Crystal & observed & Functional & Elastic stiffness c13 [GPa] & Elastic stiffness c33 [GPa] & Elastic stiffness c44 [GPa] & ν (Hill average) & Speed of sound (longitudinal, polycrystalline) [km s⁻¹] & Speed of sound (shear waves, polycrystal) [km s⁻¹] \\
\hline
LiNbO3-type magnesium metasilicate & MgSiO3 (enstatite, Pbca): Poisson's ratio = 0.22; MgSiO3 (perovskite, Pnma): longitudinal speed of sound = 10.94 km/s (298 K), transverse speed of sound = 6.53 km/s (298 K) & DFT-r2SCAN & 119.8 & 414.4 & 147.3 & 0.236 & 10.69 & 6.287 \\